Computed values

| Crystal | Space group | Method | Result |
|---|---|---|---|
| monoclinic Ge3 Te4 | C2/m | r2SCAN+rVV10 | average atomic basin volume of germanium from Bader analysis 18.6 Å³; average atomic basin volume of tellurium from Bader analysis 34.4 Å³ |
| tetragonal Cl4 Rb1 Tl1 V1 | I4mm | r2SCAN+U+rVV10 | band center ε_3d − E_VBM of occupied V states -0.97 eV; Cl 3p orbital occupancy per atom 5.6; band center ε_3p − E_VBM of occupied Cl states -3.31 eV |
| tetragonal Co3 Ir1 La2 P4 | P-4m2 | DFT (r2SCAN) | total magnetic moment per atom 0.00 μB per atom |
| Ag3O | P21/m | DFT (r2SCAN) | imaginary part of the dielectric constant due to interband transitions at 0.5 eV 9.9; imaginary part of the dielectric constant due to interband transitions at 0.75 eV 8.9; imaginary part of the dielectric constant due to interband transitions at 1 eV 7.2; imaginary part of the dielectric constant due to interband transitions at 1.25 eV 8.6; imaginary part of the dielectric constant due to interband transitions at 1.5 eV 9.5; imaginary part of the dielectric constant due to interband transitions at 2 eV 8.7 |